DFT results

Crystal  Symmetry  Method  Remark  Result
Ga3BP4  Pmm2  r²SCAN  without LO-TO splitting  highest Γ-point phonon frequency 653 cm-1
GeHf$_{3}$O$_{8}$  #10  GGA-PBEsol  -  calculated electronic band gap 2.5 eV
AgSbSn2  P4/mmm  HSE  -  ΔE$_{f}$ 0.2 eV/atom
PdPtAuTa  #119  GGA-PBEsol  -  mean atomic volume 16 Å³/atom